[RPBE] Fe2Pt(001) in P2/m, No. 10, slab: large: DFT (RPBE) adsorption energy for O* = 0.47 eV
[RPBE] La5YIr3(001) in Cm, No. 8, slab: large: DFT (RPBE) adsorption energy for O* = -1.97 eV, RPBE adsorption energy of OH = -1.60 eV, E_ads(O) − E_ads(OH) (RPBE) = -0.38 eV